Calculated properties

Hf3TiPd2 in #99 was studied in HSEsol, where its density of states within about 0.2 eV of the Fermi level equals 0.496 states/eV per atom. Within DFT-HSE06, a slab cut parallel to the (100) plane of MnCoSn4 (about 10 Å thick, with Al for the outermost Sn) is found to have a density of states within about 0.2 eV of the Fermi level of 0.371 states/eV per atom, a spin polarisation near the Fermi level of -5.72 % and a largest spin moment on one atom of 3.850 μB. Within DFT-HSE06, Zr3Fe in P4/mmm is found to have a density of states within about 0.2 eV of the Fermi level of 0.817 states/eV per atom, a spin polarisation near the Fermi level of 2.81 % and a largest spin moment on one atom of 1.980 μB. a Nb8Ge(110) slab in #69 (8.3 Å film) was studied in MS-B86bl, where its density of states within about 0.2 eV of the Fermi level equals 0.954 states/eV per atom. The (10-10) surface of MoCo5 in P-62m (11.3 Å film) was studied in r2SCAN+rVV10 (remark: doubtful), where its density of states within about 0.2 eV of the Fermi level equals 1.046 states/eV per atom, its spin polarisation near the Fermi level equals -29.48 % and its largest spin moment on one atom equals 1.899 μB. Within BEEF-vdW, the (010) surface of In5P2Sb3 in Immm (8.7 Å film) is found to have a density of states within about 0.2 eV of the Fermi level of 0.635 states/eV per atom. a CrB-type YSi(001) slab in #63 (5.7 Å film) was studied in v2-sregTM, where its density of states within about 0.2 eV of the Fermi level equals 1.142 states/eV per atom. The (010) surface of RhPd5 in Cmmm (11.6 Å film) was studied in HISS, where its density of states within about 0.2 eV of the Fermi level equals 0.779 states/eV per atom. an Ag3Al(001) slab in #15 (11.7 Å film) was studied in DFT-HSE06, where its density of states within about 0.2 eV of the Fermi level equals 0.251 states/eV per atom. Within DFT-PBEsol, a CaFeNiAs2(100) slab in #119 (6.0 Å film) (remark: not the ground state) is found to have a density of states within about 0.2 eV of the Fermi level of 0.734 states/eV per atom, a spin polarisation near the Fermi level of -15.04 % and a largest spin moment on one atom of 1.777 μB. Within TM, a CoFe(110) slab in #221 (9.9 Å film) is found to have a density of states within about 0.2 eV of the Fermi level of 0.539 states/eV per atom, a spin polarisation near the Fermi level of -47.03 % and a largest spin moment on one atom of 2.884 μB. A slab cut parallel to the (100) plane of CaZn2GaSi (about 8 Å thick (on the ordered crystal's own axes)) was studied in DFT-PBEsol (remark: doubtful), where its density of states within about 0.2 eV of the Fermi level equals 0.312 states/eV per atom. Within DFT-r2SCAN, a W3GaAl3Ge2(001) slab in #5 (20.0 Å film) is found to have a density of states within about 0.2 eV of the Fermi level of 0.384 states/eV per atom. a Sc4CP2(010) slab in #55 (15.5 Å film) was studied in vdW-DF3-opt2, where its density of states within about 0.2 eV of the Fermi level equals 0.880 states/eV per atom. a TiNbMo5(100) slab in #42 (7.9 Å film) was studied in r2SCAN+SOC, where its density of states within about 0.2 eV of the Fermi level equals 1.022 states/eV per atom. Within DFT-PBEsol, the (110) surface of Ni2AgCuIn8 in P422 (4.6 Å film) (remark: doubtful) is found to have a density of states within about 0.2 eV of the Fermi level of 0.631 states/eV per atom. Nb2Ru in #164 was studied in vdW-DF2, where its density of states within about 0.2 eV of the Fermi level equals 0.528 states/eV per atom. a Co3Cu(11-20) slab in #166 (7.4 Å film) was studied in HISS (remark: doubtful: the cells may be in different spin or electronic states, so their differences needn't come from the stated change), where its density of states within about 0.2 eV of the Fermi level equals 0.168 states/eV per atom, its spin polarisation near the Fermi level equals 46.42 % and its largest spin moment on one atom equals 2.320 μB. Within r2SCAN+SOC, a MoPt(101) slab in #123 (11.3 Å film) is found to have a density of states within about 0.2 eV of the Fermi level of 0.995 states/eV per atom. a Zr2Ti4MoN7(100) slab in #12 (9.6 Å film) was studied in DFT-PBEsol, where its density of states within about 0.2 eV of the Fermi level equals 0.494 states/eV per atom. Within DFT-r2SCAN, TiTa2NbC4 in #123 (remark: doubtful) is found to have a density of states within about 0.2 eV of the Fermi level of 0.331 states/eV per atom. The (101) surface of Nb2VSi2 in P4/mbm (12.4 Å film) was studied in DFT-HSE06, where its density of states within about 0.2 eV of the Fermi level equals 0.462 states/eV per atom. Within BLYP, a slab cut parallel to the (100) plane of BaPdSn3 (about 10 Å thick, with Pt for the outermost Pd) (remark: doubtful) is found to have a density of states within about 0.2 eV of the Fermi level of 0.467 states/eV per atom. Within r2SCAN+rVV10, an Y2Zn6Ge3(10-10) slab in #189 (12.9 Å film) is found to have a density of states within about 0.2 eV of the Fermi level of 0.369 states/eV per atom. a Fe2Co2Ni(110) slab in #107 (6.9 Å film) was studied in r2SCAN+rVV10, where its density of states within about 0.2 eV of the Fermi level equals 0.749 states/eV per atom, its spin polarisation near the Fermi level equals -56.64 % and its largest spin moment on one atom equals 3.187 μB. a TiNb(110) slab in #139 (11.4 Å film) was studied in DFT-PBEsol, where its density of states within about 0.2 eV of the Fermi level equals 1.455 states/eV per atom. a RhZn2Ga(0001) slab in #194 (7.9 Å film) was studied in optB88-vdW (remark: doubtful), where its density of states within about 0.2 eV of the Fermi level equals 0.433 states/eV per atom. Within DFT-PBEsol, a slab cut parallel to the (110) plane of IrPtGe4 (about 8 Å thick) (remark: doubtful) is found to have a density of states within about 0.2 eV of the Fermi level of 0.445 states/eV per atom. Within DFT-HSE06, a CaPd2GeSi(100) slab in #107 (6.3 Å film) (remark: doubtful) is found to have a density of states within about 0.2 eV of the Fermi level of 0.497 states/eV per atom. Within r2SCAN+SOC, an Ir8In(100) slab in #139 (8.2 Å film) is found to have a density of states within about 0.2 eV of the Fermi level of 1.276 states/eV per atom. Within v2-sregTM, a (001) film of LaPdIn2 (about 11 Å thick) is found to have a density of states within about 0.2 eV of the Fermi level of 0.611 states/eV per atom. The (110) surface of RhAu2Zn3 in P4/mmm (4.3 Å film) was studied in DFT-r2SCAN (remark: doubtful), where its density of states within about 0.2 eV of the Fermi level equals 0.517 states/eV per atom.